Calculated properties

With PBEsol, we obtain for B2 FeCo in Pm$\bar{3}$m, no. 221 (remark: doubtful) a mean Fermi velocity of 3.600 10⁵ m/s.